When Hf2Pt2SSe7 (P3m1) (-0.75% biaxial strain in the (0001) plane) is calculated with PBE+D3(BJ), the εzz (z normal to the (0001) plane) is 0.630 %. We ran DFT-LDA on ZrHf4N5 (I4/mmm, #139) and found that its formation energy is -2.21 eV per atom. When cubic perovskite MgTiO3 is calculated with GGA-PBE, the shear modulus (VRH average) is 86.03 GPa, the VRH Young's modulus is 222.7 GPa, the elastic stiffness constant C11 is 332.9 GPa, the elastic stiffness constant C12 is 104.2 GPa and the elastic stiffness constant C44 is 71.03 GPa. In the lab, SrTiO3 (Pm-3m) shows a smallest direct gap of 3.75 eV (cubic perovskite). We ran RPBE on cubic SrTiO3 and found that its calculated minimum vertical band gap is 2.177 eV. When a two-dimensional crystal of WMoS4 (-2% in-plane uniaxial strain perpendicular to the shortest lattice vector) is calculated with MS2, the CBM depth below vacuum is 4.20 eV. When unstrained Si3N4 (amorphous) is measured, the band gap is 5.0 eV (stoichiometric). When Si3N4 (Fd-3m) (on the lattice of Ge3N4) is calculated with r²SCAN, the calculated energy gap is 3.23 eV. When Ge3Si (P63mc) (-1.6% biaxial strain in the (0001) plane) is calculated with GGA-PBEsol, the min. optical phonon freq. at Γ (imag. as negative) is 49.19 1/cm. When TiSn2S6 (P-3m1, #164) (in the TiSn2Se6 lattice) is calculated with PBE+D3(BJ), the calculated energy gap is 0.44 eV.